DFT results

| Formula | Symmetry | Functional | Result |
|---|---|---|---|
| Ca5Au2Ge2 | Cmce, No. 64 | r²SCAN | real part ε1 of the complex permittivity for 633 nm light 2.4; absorptive part ε2 of the complex permittivity for 633 nm light 9.7 |
| Mn2Pt8Zn | C2/m, No. 12 | r²SCAN | number of 3d electrons per manganese atom in filled states 5.5; Mn 3d-band center vs. EF (occupied states) -3.13 eV; number of 5d electrons per platinum atom in filled states 9.1; Pt 5d-band center vs. EF (occupied states) -3.41 eV; number of 3d electrons per zinc atom in filled states 10; Zn 3d-band center vs. EF (occupied states) -7.31 eV |
| Ba2YAg3Bi4 | P-4m2 | r2SCAN+rVV10 | imaginary dielectric function ε2 (interband only) at 3 eV 14; imaginary dielectric function ε2 (interband only) at 5 eV 5.7 |
| WFe5Pt6 | Cmmm, No. 65 | r²SCAN | mean atomic volume 14.1 Å3/atom |